DFT results

## YFeGa in P4/nmm, under biaxial strain of +1% in the (110) plane
PET-OMAD-S (machine-learned potential) results
V/N: 18.6 A^3/atom

## Zn3S2Se in P6_3mc
DFT (PBEsol) results
V/N: 20.3 A^3/atom

## CdPb2O2Cl2 in C2/m
r2SCAN+rVV10 results
calculated smallest direct gap: 2.861 eV

## InSnCu2 in P-6m2
r2SCAN meta-GGA results
V/N: 18.5 A^3/atom